Simulation summary

surface-fluorinated (-111)-oriented monoclinic HfO2 (fluorine areal density 18.3 nm⁻²), surface Hf atom (bonded to 4 F and O, and to 2 N of the adsorbate; 0.3 Å above the adsorbate-free surface's top heavy atom) beside intact adsorbed Sn(NMe2)4, coverage 0.76 per nm² | r2SCAN ΔSCF on r2SCAN+rVV10 geometries (remark: its lab check passed, but had no case like this; the surface is metastable, as it has a lower form; a bond of the surface opens; less sure, as electrons probably drifted into a level that the hole pulls down; less sure for a transition metal in a compound) | core-level Hf 4f7/2 binding-energy shift (relative to the substrate's own line): 0.80 eV | final-state (screening) part of the Hf 4f7/2 shift (relative to the substrate's own line): 0.24 eV
diamond-cubic Ge (Fd-3m), C on Ge's site next to Si on Ge's site, at the measured lattice, charge 0, C3v symmetry, local vibrational mode: the 2nd highest of 4, 2-fold degenerate | DFT-r2SCAN | isotope shift of the harmonic wavenumber (¹³C in place of ¹²C at the defect's C): -17.3 cm-1 | isotope shift of the harmonic wavenumber (³⁰Si in place of ²⁸Si at the defect's Si): -0.9 cm-1
amorphous In-Ga-Zn oxide (In:Ga:Zn = 3:1:1), In atom (bonded to 6 O; 3.21 Å from the defect) at interstitial H (charge -1; as a hydroxyl; nearest metals Zn at 2.3 Å, In at 2.4 Å, In at 2.5 Å, In at 3.0 Å and In at 3.2 Å) | DFT-r2SCAN (remark: such values missed their lab check, which had only other elements; a learned potential made the glass; it may ionize in a larger cell; metals trap two of the electrons, and in HSE06 such forms are almost never as stable as charge +1) | quadrupole coupling C_Q of ¹¹⁵In: 261 MHz | field-gradient asymmetry η: 0.26
Ni2Al3 (P-3m1, No. 164), free-standing [2-1-10] nanowire (d = 0.46 nm), 5 atoms per repeat, as Al3Ni2 | DFT-r2SCAN | mean change in bond length on relaxing from the ideal cut: -2.4 % | largest distance between nuclei across the wire: 3.4 Å
fivefold site of ScF3(100), reaction Sc* + 3 F* + 2 NMe3(g) → Sc vacancy + ScF3(NMe3)2(g) at a top Sc atom (originally bonded to 5 F), 1.62 nm² cell | rev-vdW-DF2//r2SCAN+rVV10 (remark: not checked against measurements; includes a rearrangement of the surface; the vacancy's form may be peculiar to r2SCAN+rVV10) | overall reaction energy per atom removed: 2.36 eV
an O vacancy near the interface of amorphous La2O3 on amorphous HfO2, 5.2 Å into the amorphous HfO2 from interface 2, at a site bonded to 3 Hf | TASK (remark: one site in one model; not converged with the cell's size; the same calculation in HSE06 missed its lab check) | effective correlation energy U (charge -1): 0.25 eV
Cu2O (Pn-3m), Zn on Cu's site next to a vacancy of O, charge +1, atom: Zn with 1 O at 1.93 Å and 3 Cu at 2.46 to 2.48 Å, part of the defect | r2SCAN ΔSCF (remark: such values missed their lab check, which had only other elements; less sure, as charge may have moved towards the hole) | core-level Zn 2p binding-energy shift (relative to Zn on Cu's site at charge +1): -0.29 eV | final-state (screening) part of the Zn 2p shift (relative to Zn on Cu's site at charge +1): -0.09 eV
amorphous In-Ga-Zn oxide (In:Ga:Zn = 4:2:3), O atom (neighbours Zn at 1.86 Å (which has 4 O), In at 2.04 Å (6 O), In at 2.05 Å (5 O)), defect-free, quenched sample 6, 1 eV broadening, energy scale calibrated to ZnO's measured peak | LAK with a full core hole on r2SCAN geometries (remark: such values missed their lab check; a learned potential made the glass) | onset of the O K-edge absorption (where the cross-section reaches 0.25 Mb): 531.67 eV | centroid of the O K-edge absorption (over 528 to 548 eV): 538.25 eV | peak energy of the O K-edge absorption (1st of 4 peaks): 533.8 eV | peak energy of the O K-edge absorption (2nd of 4 peaks): 535.9 eV | peak energy of the O K-edge absorption (3rd of 4 peaks): 538.2 eV | peak energy of the O K-edge absorption (4th of 4 peaks): 542.1 eV
gas-phase protolysis TaH3Cp2 + PH3 → TaH3(PH2)Cp + CpH | PW6B95-D3(BJ)//ωB97X-D3(BJ) (remark: the same calculation in ωB97M-V missed its lab check on transition metals' reaction enthalpies) | reaction enthalpy at 298 K: 215.1 kJ/mol
unsupported 8-cation-layer (011) slab cleaved from ferroelectric o-Hf0.5Zr0.5O2 (Pca21), polar axis c, Hf and Zr in alternate planes, with 1 × (O replaced by NH) on each face per 37 Å² cell | r2SCAN+rVV10 (remark: not checked against measurements; it may have no barrier to the lower form; only metastable) | mean bond length of NH bound to 3 cations (at the polarization's positive face): 2.30 Å | mean Bader charge of NH bound to 3 cations (at the polarization's positive face): -1.24 e | mean bond length of O bound to 2 cations (at the polarization's positive face): 2.00 Å | mean Bader charge of O bound to 2 cations (at the polarization's positive face): -1.28 e | mean bond length of O bound to 3 cations (at the polarization's positive face): 2.12 Å | mean Bader charge of O bound to 3 cations (at the polarization's positive face): -1.31 e
zinc-blende InP (F-43m, No. 216), P–P complex (PIn–PIn), charge +2, atom: P with 4 P at 2.22 to 2.67 Å, part of the defect | DFT-r2SCAN | Bader charge of P (ground state): 0.06 e | change in the Bader charge of P (from the perfect crystal): 0.88 e
Si(100)-(2×1), with one H on each dimer atom, band of the rock of CH3 bonded to N (mixed with the antisymmetric N-C stretch of CH3 bonded to N; the 3rd highest in wavenumber of 3 such; 2 modes per cell) at the reacting site after the step Si-H* + Mo(NtBu)2(NMe2)2 → Si-Mo(NtBu)2(NMe2)* + HNMe2, 1.2 nm² cell | DFT-PBEsol (remark: not checked against measurements; the product may have lower forms) | infrared intensity (per cell, field normal to the surface): 0.0 km/mol